Computed values

Task: estimate the transition-state theory on optB88-vdW//r2SCAN+rVV10 (no better than guessing on published processes) result for the initial uptake of tetrakis(dimethylamido)zirconium after the inhibitor (dimethylamino)trimethylsilane (100 Pa; a layer with a one-molecule gap in each cell wherever it stays) on bare Cu(111) as against amorphous SiO2 with 4.1 × 10¹⁴ OH/cm² (under 10 Pa of precursor) (remark: r2SCAN+rVV10 missed its lab check on sticking probabilities; first steps on ideal surfaces, not a film's selectivity; one patch of a glass that a learned potential made; the slab has a lower form; this approach missed its lab check on selectivity; uptake on Cu(111) may be too high; uptake on SiO2 is rough).
Answer: log10(R_Cu(111)/R_SiO2) for uptake at 150 °C 1.4 and log10(R_Cu(111)/R_SiO2) for uptake at 250 °C 2.8